Simulation summary

| formula | symmetry | system | functional | remark | ionization potential [eV] | experimental value |
|---|---|---|---|---|---|---|
| Sn3Se2S4 | P-1 | sheet, 1 layer | LDA | - | 6.65 | - |
| InGaPAs | R3m | (11-20) surface, 8.3 Å film | PBE | - | 5.12 | - |
| ordered Mg0.5Zn0.5F2 | - | (100) film, ~13 Å thick ({110} of the parent tetragonal lattice), outermost F replaced by Br | PBE | - | 5.38 | - |
| (100) orthorhombic ordered GaAs0.2Sb0.8 surface | Imm2, #44 | slab thickness = 4.3 Å | WC | - | 4.85 | - |
| (11-20) trigonal Mg2CdZnO4 surface | P3m1, #156 | slab thickness = 5.1 Å | HSE06@PBE | - | 6.85 | - |
| rhombohedral Zn2PI | R3m, #160 | sheet, 3 monolayers | rev-vdW-DF2 | doubtful: the result may have an error that comes from the set-up or the analysis | 4.18 | - |
| SnSiGe2 | R3m | (11-20) surface, 4.1 Å film, hydrogen-capped | PBE | - | 4.95 | - |
| (110) zinc-blende AlN surface | - | slab thickness = 18.6 Å | HSE06@PBE | - | 6.63 | AlN (P63mc): ionisation energy = 9.5 eV (air-exposed epitaxial film, unchanged after sputter and anneal, synchrotron ARUPS) |
| (001) monoclinic ordered Hf0.5Zr0.5O2 surface | P21, #4 | slab thickness = 10.4 Å | PBEsol | - | 4.56 | - |
| beta-GaTe | - | sheet, layer number N = 1 | PBE+D3 | - | 5.32 | GaTe (C2/m): ionisation energy = 4.95 eV |
| monoclinic AgBP2S6 | C2, #5 | sheet, 3 monolayers | PW91 | - | 5.65 | - |
| (11-20) rhombohedral PbSnSTe surface | R3m, #160 | slab thickness = 8.8 Å | PBE | - | 4.56 | - |